Computed values

At the SevenNet-l3i5 (machine-learned potential) level, the (110) surface of ZrSiO4 in F-43m (11.7 Å film) shows a surface energy γ of 1.33 J/m2.